First-principles data

With r2SCAN with spin–orbit coupling, we obtain for tetragonal CoZnAs (P4/nmm, tetragonal) an orbital moments (spins along a, Co) of 0.028 μB.
Calculations on orthorhombic Co4Pt (Imma, orthorhombic) with r2SCAN with spin–orbit coupling yield an orbital moments (spins along a, Pt) of 0.084 μB and an orbital moments (spins along c, Pt) of 0.075 μB.
Calculations on tetragonal Co5Ni4Pt4 (I4/m, tetragonal) with r2SCAN with spin–orbit coupling yield an orbital moments (spins along c, Ni) of 0.039 μB, an orbital moments (spins along c, Pt) of 0.098 μB, an orbital moments (spins along a, Ni) of 0.045 μB and an orbital moments (spins along a, Pt) of 0.093 μB.
Calculations on trigonal FeInF6 (P-31c, trigonal) with r2SCAN with spin–orbit coupling yield an orbital moments (spins along c, Fe) of 0.010 μB and an orbital moments (spins along [1 −1 0], Fe) of 0.011 μB.
With r2SCAN with spin–orbit coupling, we obtain for cubic Ni3CrSe4 (P-43m, cubic) an orbital moments (spins along c, Cr) of 0.020 μB, an orbital moments (spins along c, Se) of 0.004 μB, an orbital moments (spins along a, Cr) of 0.008 μB and an orbital moments (spins along a, Se) of 0.004 μB.
Calculations on orthorhombic CrNiPt2 (Pmmm, orthorhombic) with r2SCAN with spin–orbit coupling yield an orbital moments (spins along c, Ni) of 0.057 μB and an orbital moments (spins along b, Ni) of 0.047 μB.
Calculations on monoclinic AgCrZrS4 (Cm, monoclinic) with r2SCAN with spin–orbit coupling yield an orbital moments (spins along a, Cr) of -0.020 μB and an orbital moments (spins along b, Cr) of -0.018 μB.
With r2SCAN with spin–orbit coupling, we obtain for tetragonal Cr2NiRu (P4/mmm, tetragonal) an orbital moments (spins along c, Cr) of -0.007 μB and an orbital moments (spins along a, Cr) of -0.004 μB.
Calculations on rhombohedral Ca4MnTa3N8 (R-3m, rhombohedral) with r2SCAN with spin–orbit coupling yield an orbital moments (spins along c, Mn) of -0.001 μB and an orbital moments (spins along [210], Mn) of -0.007 μB.
With r2SCAN with spin–orbit coupling, we obtain for Ta2FePd9 (P4/mmm) an orbital moments (spins along c, Fe) of 0.048 μB.
With r2SCAN with spin–orbit coupling, we obtain for monoclinic KCr(SeO4)2 (C2/m, monoclinic) an orbital moments (spins along [−0.43 0.14 1], Cr) of -0.028 μB and an orbital moments (spins along [1 −0.41 0.57], Cr) of -0.027 μB.
Calculations on K3FeAs2 (Ibam) with r2SCAN with spin–orbit coupling yield an orbital moments (spins along b, Fe) of 0.066 μB and an orbital moments (spins along a, Fe) of 0.063 μB.
Calculations on monoclinic Mn2Pd2PtAu2 (C2/m, monoclinic) with r2SCAN with spin–orbit coupling yield an orbital moments (spins along [1 0 −0.14], Mn) of 0.016 μB, an orbital moments (spins along [1 0 −0.14], Pd) of 0.001 μB, an orbital moments (spins along [1 0 −0.14], Pt) of 0.003 μB, an orbital moments (spins along [1 0 −0.14], Au) of 0.010 μB and an orbital moments (spins along b, Mn) of 0.020 μB.
Calculations on orthorhombic V4Cr3Ni (Pmmm, orthorhombic) with r2SCAN with spin–orbit coupling yield an orbital moments (spins along a, Ni) of 0.020 μB.
Calculations on tetragonal CoNi4Al5 (P4/mmm, tetragonal) with r2SCAN with spin–orbit coupling yield an orbital moments (spins along c, Co) of 0.020 μB and an orbital moments (spins along a, Co) of 0.026 μB.
With r2SCAN with spin–orbit coupling, we obtain for trigonal Mn2C (P-31m, trigonal) an orbital moments (spins along c, Mn) of 0.013 μB and an orbital moments (spins along [1 −1 0], Mn) of 0.012 μB.
Calculations on MoMn2 (Fd-3m) with r2SCAN with spin–orbit coupling yield an orbital moments (spins along a, Mn) of 0.008 μB and an orbital moments (spins along b, Mn) of 0.011 μB.
Calculations on Sr2FeO3F (P4/nmm) with r2SCAN with spin–orbit coupling yield an orbital moments (spins along c, Fe) of 0.017 μB and an orbital moments (spins along [110], Fe) of 0.018 μB.
With r2SCAN with spin–orbit coupling, we obtain for rhombohedral YTa2Fe9 (R-3m, rhombohedral) an orbital moments (spins along a, Y) of -0.006 μB.
Calculations on monoclinic Zr4Co3Rh (Pm, monoclinic) with r2SCAN with spin–orbit coupling yield an orbital moments (spins along [−0.88 0 1], Rh) of 0.005 μB and an orbital moments (spins along [1 0 0.64], Rh) of 0.003 μB.
Calculations on BiRuO4 (Cmcm) with r2SCAN with spin–orbit coupling yield an orbital moments (spins along c, Ru) of -0.021 μB and an orbital moments (spins along [1 0.86 0], Ru) of -0.019 μB.
With r2SCAN with spin–orbit coupling, we obtain for hexagonal MoMnSi (P-62m, hexagonal) an orbital moments (spins along c, Mn) of 0.038 μB and an orbital moments (spins along [210], Mn) of 0.032 μB.
Calculations on monoclinic Fe4Rh2Pd2Pt (C2/m, monoclinic) with r2SCAN with spin–orbit coupling yield an orbital moments (spins along [0.51 0 1], Rh) of 0.066 μB, an orbital moments (spins along [0.51 0 1], Pd) of 0.025 μB, an orbital moments (spins along [0.51 0 1], Pt) of 0.101 μB, an orbital moments (spins along b, Rh) of 0.062 μB, an orbital moments (spins along b, Pd) of 0.026 μB and an orbital moments (spins along b, Pt) of 0.100 μB.
Calculations on orthorhombic TaCo (Pnma, orthorhombic) with r2SCAN with spin–orbit coupling yield an orbital moments (spins along b, Ta) of 0.005 μB.
With r2SCAN with spin–orbit coupling, we obtain for tetragonal CoPt12Ga3 (P4/mmm, tetragonal) an orbital moments (spins along c, Co) of 0.052 μB and an orbital moments (spins along a, Co) of 0.046 μB.
With r2SCAN with spin–orbit coupling, we obtain for VFeNiRu (Pmmm) an orbital moments (spins along b, Fe) of 0.059 μB, an orbital moments (spins along b, Ru) of 0.026 μB and an orbital moments (spins along a, Fe) of 0.055 μB.
With r2SCAN with spin–orbit coupling, we obtain for MnPdCu2 (P4/mmm) an orbital moments (spins along c, Mn) of 0.010 μB, an orbital moments (spins along c, Pd) of 0.016 μB and an orbital moments (spins along a, Mn) of 0.010 μB.
With r2SCAN with spin–orbit coupling, we obtain for Sr4EuCl10 (I4/mmm) an orbital moments (spins along c, Eu) of 0.005 μB and an orbital moments (spins along a, Eu) of 0.004 μB.
Calculations on monoclinic ordered MnSe1.5S0.5 (Pm, monoclinic) with r2SCAN with spin–orbit coupling yield an orbital moments (spins along [0.06 0 1], S) of 0.002 μB.
With r2SCAN with spin–orbit coupling, we obtain for tetragonal MnNi14Cu (P4/mmm, tetragonal) an orbital moments (spins along c, Mn) of 0.014 μB and an orbital moments (spins along a, Mn) of 0.016 μB.
With r2SCAN with spin–orbit coupling, we obtain for monoclinic FeNi5 (C2/m, monoclinic) an orbital moments (spins along [1 0 0.82], Fe) of 0.050 μB and an orbital moments (spins along b, Fe) of 0.056 μB.
Calculations on tetragonal VFe2Ni (P4/mmm, tetragonal) with r2SCAN with spin–orbit coupling yield an orbital moments (spins along c, Fe) of 0.049 μB and an orbital moments (spins along a, Fe) of 0.045 μB.